gaseous Al(acac)3 (name: tris(acetylacetonato)aluminium) was studied in G0W0@ωB97X-D3(BJ)//ωB97X-D3(BJ) (remark: not checked against measurements), where its binding energy of occupied level 26 (counted from the highest, with levels of like energy grouped) equals 31.7 eV.
gaseous SnCl3(dmae) (name: trichloro(2-dimethylaminoethoxo)tin) was studied in G0W0@ωB97X-D3(BJ)//ωB97X-D3(BJ) (remark: not checked against measurements), where its binding energy of occupied level 26 (counted from the highest, with levels of like energy grouped) equals 25.1 eV, its binding energy of occupied level 27 (counted from the highest, with levels of like energy grouped) equals 29.9 eV and its binding energy of occupied level 28 (counted from the highest, with levels of like energy grouped) equals 30.9 eV.